Simulation summary

Task: estimate the PBEsol on HSE06 geometries result for a pair made of an O vacancy defect and an O vacancy defect in monoclinic zirconium(IV) oxide (charge +1, spin 1/2, on the O site with 4 Zr at a mean 2.21 Å and the O site with 3 Zr at a mean 2.09 Å, about C1 symmetry, nucleus: Zr with 7 O at 2.06 to 2.27 Å, 3.41 Å from the atom with the most spin) (remark: hardly checked against measurements for such a metal; much of the isotropic part may be the PAW potential's error; the isotropic part is numerically unsure by about 3 MHz; the orbital term is left out, and may be large; the isotropic part lacks core polarization).
Answer: isotropic ⁹¹Zr hyperfine coupling a -6.74 MHz